crystal & case & method & remark & Fermi-referenced Si 2p3/2 XPS binding energy calibrated to a single measured peak [eV] & binding energy offset of the silicon 2p3/2 photoemission peak from the substrate's own peak [eV] & initial-state Si 2p3/2 chemical shift referenced to the substrate signal [eV] & relaxation contribution to the Si 2p3/2 chemical shift with respect to the substrate peak [eV] \\
\hline
clean NiSi(010) surface (indexed in Pnma with b as the shortest axis) & surface Si atom (bonded to 2 Ni, and to O and N of the adsorbate; 0.3 Å above the adsorbate-free surface's top heavy atom) beside reacted NO (split into N (on Ni and Si) and O (on Si)), coverage 0.89 per nm² & r²SCAN ΔSCF on r²SCAN+rVV10 geometries & its lab check passed, but had no case like this; the thin slab distorts; the surface is metastable, as it has a lower form; other products may be lower & 100.38 & 0.82 & 0.41 & 0.41 \\